DFT results

Compound & Symmetry & Functional & Result \\
\hline
CdRuTeO6 & P-31c & DFT-r2SCAN & conduction-band effective mass 1.50 m_e \\
BaAg3Ga & Fmm2 & DFT-r2SCAN & formation energy from the elements -0.24 eV/atom \\